With r2SCAN on HSE06 geometries, we obtain for V_In–Se_P in indium(III) phosphide (charge -1, spin 1/2, about Cs symmetry, nucleus: P with 3 In at 2.51 to 2.53 Å, 4.02 Å from the atom with the most spin, mean of 2 alike) (remark: the isotropic part lacks core polarization) an A_iso(³¹P) of 68.8 MHz and a ³¹P dipolar HFC A_dip (A∥ = A_iso + 2A_dip) of 8.75 MHz.

With LC-ωPBE-D3(BJ)/SMD//B3LYP-D4, we obtain for Al-P bond breaking by HBr(aq) in AlP modeled as an Al(OH)₂(H₂O)-PH₂ cluster (1 M pre-complexed etchant, +3 explicit H2O, new metal-ligand bond forms first) (remark: this method missed its lab check; the metal has fewer neighbors than in many solids, so may react far more easily than its film; the metal may hold too few waters; ωB97M-V's barriers on metals are below measured ones) a Gibbs free energy barrier at 25 °C (largest rise from the reactants or any preceding minimum) of 37.2 kJ mol⁻¹ and a decadic logarithm of the Eyring–Polanyi rate per bond in s⁻¹ at 25 °C with the pre-formed etchant complex at 1 mol dm⁻³ of 6.3.

With B3LYP-D4/C-PCM with no outer waters, we obtain for the uncharged aqueous species [MoO(NO₃)(OH)₂(H₂O)₂] (distorted octahedral, doublet, ligand bound by 1 O; ligand, in any protonation state: nitrate) a Mo–O bond distance to the ligand of 2.145 Å, a Mo–oxo bond length of 1.681 Å, a smallest Mo–O bond length to a hydroxido ligand of 1.915 Å, a maximum Mo–OH bond distance of 1.920 Å, a minimum Mo–O(H2O) bond distance of 2.206 Å and a longest Mo–water bond distance of 2.356 Å.

Calculations on C_i near the interface of nitrided SiO₂ with polar-face 4H-SiC (0.6 Å into the amorphous SiO2 from interface 2, the C face, (000-1), of 4H-SiC against nitrided SiO2, bonded to 1 C + 3 Si at charge +2, bonded to 1 C + 2 Si at charge -4, Fermi level at the VBM of 4H-SiC, against graphite) with r²SCAN (remark: one site in one model; includes a wider rearrangement of the stack; its rebonding leaves an atom further out short of a bond; the defect moves or rebonds away from this site; not converged with the cell's size; not checked against measurements) yield a ΔEf, charge state -3 of 10.76 eV.

Calculations on the etch step (*N)3Si(OH) + H2O(g) → (*N)2Si(OH)2 + *NH (H2O breaking the Si-N back bond) on amorphous Si3N4 with 4.3 NH2 and 4.3 NH per nm² (at the Si that starts bonded to O at 1.65, N at 1.73, N at 1.78 and N at 1.79 Å, whose 1.79 Å bond breaks, 1.16 nm² cell) with r2SCAN+rVV10 (remark: this method missed its lab check on barriers; its edge-sharing tetrahedra may be unusually reactive; one patch of a glass that a learned potential made; one site of one small amorphous model; the surface is metastable, as it has a lower form) yield an activation barrier relative to the adsorbed reactants of 1.04 eV, a relative TS energy (separated reactants = 0) of 0.17 eV and a backward barrier of 1.89 eV.

With DD-PBE0 on HSE06 geometries, we obtain for Ta on Zr's site next to interstitial H in monoclinic ZrO2 (P21/c) (charge -1, spin 1/2, about C1 symmetry, nucleus: O with 3 Zr at 2.15 to 2.20 Å, 1 H at 2.25 Å and 1 Ta at 2.25 Å, 2.25 Å from the atom with the most spin) an isotropic ¹⁷O HFCC of 1.97 MHz, a ¹⁷O dipolar hyperfine coupling T (A∥ = a_iso + 2T) of -2.25 MHz, a CQ(¹⁷O) of 0.88 MHz and a N↑ − N↓ in the atom's Voronoi cell of 0.021 electrons.

With rev-vdW-DF2//r2SCAN+rVV10, we obtain for the removal of one surface atom as GeF4(g) on clean Si₀.₅Ge₀.₅(100)-p(2×2) with asymmetric dimers after uptake of 13.1 F/nm² (cell area 1.23 nm²) (remark: not checked against measurements; a rebuilt layer, which a real surface needn't reach; an upper bound; one random arrangement of the alloy) a lowest removal energy found among the sites, with any ligands supplied by the surface of 5.78 eV.

Calculations on the Fᵢ defect in Bi₃SbTe₆ (R-3m, no. 166) (ordered alloy) with HSE06 (remark: a lower state may be missing; this method missed its lab check) yield a q_max (stable charge states) of 1 e and a minimum stable charge state of -1 e.

Calculations on Al-site Ag at the [1-10] symmetric tilt Σ3 (111) grain boundary in CsCl-type NiAl (0.57 nm² per solute atom) with PBEsol (remark: not checked against measurements; the fracture surfaces are metastable) yield a Rice-Wang ΔW_sep per solute, most favorable free-surface site on either side of the fracture (< 0 embrittling) of -0.45 eV.

Calculations on the aqueous SiF₃-C(SiH₃)₃ + HF₂⁻ reaction (Si-C bond broken, SiC or SiCO cluster model) (1 M etchant, 3 more waters treated explicitly, associative channel) with ωB97M-V/SMD//B3LYP-D4 (remark: this method missed its lab check; in ωB97M-V/SMD it lies below a neighboring minimum, so is no barrier from that side) yield a ΔG‡ of TS4 measured from the separated reactants at 25 °C (step with 2 H transfers) of 69.7 kJ mol⁻¹.

With PBEsol, we obtain for a single Pt adatom on Au(111) under 3% of biaxial compression (remark: not checked against measurements) an adatom migration barrier for hopping in the most favourable direction of 0.087 eV.

With DD-PBE0 on r2SCAN geometries, we obtain for an excess Ca atom in non-crystalline La₂Si₂O₇ (charge state 0, averaged over the lowest-energy site in each cell) (remark: not checked against measurements; a learned potential made the glass) a solution energy referenced to the isolated Ca atom of -2.55 eV.

With r2SCAN (VASP), we obtain for Fe on In's site at the intrinsic stacking fault on (111) in indium(III) arsenide (F-43m, no. 216) (charge state 0, relative to its bulk site) (remark: not checked against measurements) a site energy ΔE in a hexagonal (h) stacking environment, 0.4 Å from the centre of the planar defect towards the cation-terminated face of -0.007 eV, a relative energy of the site in a hexagonally stacked layer 3.1 Å from the fault centre towards the anion-terminated face of -0.011 eV, an E_seg (cubic stacking, 4.0 Å from the fault midplane toward the cation face) of 0.003 eV and an E_seg (cubic stacking, 11.1 Å from the fault midplane toward the cation face) of 0.000 eV.

With r2SCAN+rVV10, we obtain for a shorted capacitor of wurtzite Al0.86Sc0.14N (0001) between Ni(111) electrodes (8 cation planes thick, ordered alloy with zigzag chains of the rarer cation, fcc Ni strained to fit the film, abrupt single-domain model, planes counted from the interface that the polarization points away from) (remark: not checked against measurements) a cation–anion polar displacement along the film normal in cation plane 7 of 0.56 Å and a cation–anion polar displacement along the film normal in cation plane 8 of 0.61 Å.

With optB88-vdW//rev-vdW-DF2, we obtain for the reaction Ti(N(CH3)2)3(Cp)* + H* → Ti(N(CH3)2)2(Cp)* + HN(CH3)2* on N/Ti-terminated TiN(100) (remark: the same calculation in rev-vdW-DF2 missed its lab check) an activation barrier with respect to the separately adsorbed reactants of 1.57 eV.

With PW6B95-D3(BJ)//ωB97X-D3(BJ), we obtain for an intermediate of the gas-phase protolysis Pt(CH3)3Cp + HBr → Pt(CH3)2CpBr + CH4 (singlet, whose only reacting bonds are the old Pt-C and the new H-C) (remark: not checked against measurements) a relative enthalpy at 298 K (vs. separated reactants) of 93.6 kJ mol⁻¹.

With PBEsol on HSE06 geometries, we obtain for Y_Hf–Si_Hf in hafnium dioxide (Pca2₁, no. 29) (charge 0, spin 1/2, about C1 symmetry, nucleus: O with 1 Si at 1.71 Å and 3 Hf at 2.28 to 2.72 Å, 2.53 Å from the atom with the most spin) (remark: a lower, rearranged state exists; the electron may be partly the host's own) an isotropic ¹⁷O HFCC of -4.86 MHz, a ¹⁷O dipolar hyperfine coupling T (A∥ = a_iso + 2T) of -6.51 MHz, a CQ(¹⁷O) of -4.03 MHz and a N↑ − N↓ in the atom's Voronoi cell of 0.038 electrons.

With PBE0-D3(BJ)//ωB97X-D3(BJ), we obtain for the gas-phase dissociative ionization e⁻ + Ni(Me-amd)2 → Ni(Me-amd) + Me-amd⁺ (rearranged) + 2 e⁻ (Me-amd: N,N'-dimethylacetamidinato) (remark: not checked against measurements) a thermochemical onset at 0 K of 11.76 eV.

With PBEsol on r2SCAN+rVV10 geometries, we obtain for a shorted capacitor of polar (Pca21) Hf0.5Zr0.5O2 (001) between W(110) electrodes (8 cation planes thick, ordered alloy, bcc W strained to fit the film, abrupt single-domain model, polarization counted from cubic fluorite, with Mo in place of all the outermost cations and 1 O added for each outermost cation at its top interface) (remark: not checked against measurements; sensitive to spin) a ΦBn(P↑) − ΦBn(P↓), averaged over both interfaces of -0.23 eV.

Calculations on the reaction O-H* + AlMe3 → O-AlMe2* + CH4 (first ligand exchange) on Si(111), with one OH on each top Si atom (1.15 nm² cell) with r2SCAN+rVV10 yield a post-reaction bond distance R(Al-O) of the newly formed bond of 1.75 Å.

Calculations on interstitial H in amorphous Al-Sn-Zn oxide (Al:Sn:Zn = 1:2:4) (mean over sites) with HSE06 (remark: a learned potential made the glass; not checked against measurements; the RPA puts such levels lower in energy; some of its traps are shallow in r2SCAN, and may ionise in a larger cell) yield an E_CBM - E(1-/1+) of -0.25 eV.

With r²SCAN, we obtain for a free-standing 0.45 nm diameter [110] nanowire of ScAl (Pm-3m, no. 221) (4 atoms per unit cell, composition Al₂Sc₂) (remark: not checked against measurements; magnetic here, unlike the bulk, perhaps spuriously) an E − E_bulk per atom at 0 K of 1.857 eV/atom and an energy relative to bulk, normalised to the nominal surface area (T = 0 K) of 1.75 J/m².

Calculations on the reaction Se-Se + CH3OH → Se-OCH3 + H-Se of one molecule with one Se-Se bond in a-GeSe₂ (at one 2.34 Å bond picked as typical, with the attacked Se bonded to 1 Se and 1 Ge, and the leaving Se to 1 Se and 1 Ge at an angle of 98° to the bond, at the transition state) with r2SCAN+rVV10 (remark: a learned potential made the glass; other bonds change too) yield an imag. freq. (rest of host fixed) of 518 cm⁻¹, a distance of the leaving Se from the Se under attack of 3.29 Å, a separation between the Se under attack and the incoming molecule's O of 1.94 Å, a distance d(O–H) between the molecule's O and the H being transferred of 1.29 Å and a distance between the leaving Se and the transferred H of 1.68 Å.

With rev-vdW-DF2, we obtain for the band of the rock of CH2 bonded to C and two Rh (one mode per cell) at the reacting site before the step Et* + H* → C2H6 (earlier: C2H6 dissociates at a bond to H) on bare Rh(111) (1.0 nm² cell) (remark: not checked against measurements) an IR intensity per cell with the field normal to the surface of 0.1 km/mol.

Calculations on the recoil ejection of N from the surface of clean Mo(100) + 2.5 N/nm² (0.79 nm² slab at 0 K, outermost N with 5 bonds to substrate Mo, launched at 7.974 eV along the outward normal, single run) with r2SCAN molecular dynamics yield a N restoring force (t = 5.28 fs) of 4.08 eV/Å, a N restoring force (t = 11.43 fs) of 4.88 eV/Å, a N restoring force (t = 18.12 fs) of 3.78 eV/Å, a N restoring force (t = 30 fs) of 1.36 eV/Å, a N restoring force (t = 46.42 fs) of 0.46 eV/Å and a N restoring force (t = 68.87 fs) of 0.20 eV/Å.

With ωB97X-D3(BJ), we obtain for the post-reactive complex for SnH₃(CH₃) + AlH₃ → SnH₄ + AlH₂(CH₃) (ligand exchange, gas phase) (multiplicity: singlet) a Sn-C internuclear distance for the bond broken in going from reactants to products of 4.10 Å, a MBO(Sn–C) for the bond broken during the reaction of 0.00, an Al-H internuclear distance for the bond broken in going from reactants to products of 1.93 Å, a MBO(Al–H) for the bond broken during the reaction of 0.23, a r_Sn–H (bond formed during the reaction) of 1.75 Å and a Sn-H Mayer bond order (bond formed by the reaction) of 0.71.

Calculations on (010)-oriented α-MoO₃ with 7.0 HCl/nm² adsorbed on a previously adsorbate-free surface (cell area 1.29 nm²) with HSE06//r2SCAN+rVV10 (remark: a rebuilt layer, which a real surface needn't reach; the slab may be too thin) yield a shift of the vacuum level from the unmodified surface, relative to the potential deep in the slab of -0.66 eV.

With r²SCAN, we obtain for one chlorine atom introduced into the amorphous TiSi structure (single cell, most stable site, neighbours Ti 2.40, 2.43, 2.44, 2.51, 2.70 Å, no ZPE) (remark: not checked against measurements; a site's energy may be too low, if the glass itself settled; a most stable site has a host atom moved to another place, and a lower one may have been missed; a learned potential made the glass) a solution energy per atom at the most stable site relative to Cl₂ gas of -0.45 eV.

Calculations on substitutional N on the O site in amorphous Ga-Zn-O (Ga:Zn = 2:1) (average of 3 substituted O sites with 2 Ga and 2 Zn neighbors) with HSE06 (remark: a learned potential made the glass; not checked against measurements, and a related check on crystals missed) yield an E(1-/1+) - E_VBM of 1.60 eV.

Calculations on the pre-reactive complex for gas-phase ligand exchange between Ta(CH₃)₂Br₃ and Al(CH₃)₃ to form Ta(CH₃)₃Br₂ and Al(CH₃)₂Br (multiplicity: singlet) with r2SCAN-D4//ωB97X-D3(BJ) (remark: not checked against measurements) yield a relative enthalpy at 298 K (vs. separated reactants) of -28.5 kJ mol⁻¹.

With HSE06 on r2SCAN geometries, we obtain for an O atom (bonded to 3 In and 1 Zn; 2.71 Å from the defect) at interstitial H (charge -1; as H on metal; nearest metals Zn at 1.6 Å, In at 2.0 Å, In at 3.3 Å, In at 3.3 Å and Zn at 3.4 Å) in In-Ga-Zn oxide (amorphous, 5:1:6 metal atomic ratio) (remark: such values missed their lab check; a learned potential made the glass; usually not the lowest form at this charge) a ¹⁷O quadrupolar coupling constant C_Q of 2.26 MHz.

Calculations on the reaction TiCpCl3* → TiCl3* + (Cp)* on Al-terminated γ-TiAl(110) precovered with 6.6 H per nm² (1.37 nm² cell) with harmonic transition-state theory on optB88-vdW//rev-vdW-DF2 (remark: the same calculation in rev-vdW-DF2 missed its lab check on clean surfaces' barriers; counts from the reactant's rearranged layer; the top may be too high, as its layer is in a higher form than the reactant's; DFT didn't follow the whole path; may be too fast, as any rise to the separated fragments isn't counted) yield a base-10 logarithm of the reaction probability per incident gas molecule at 300 °C, if not blocked by the layer of 0.0.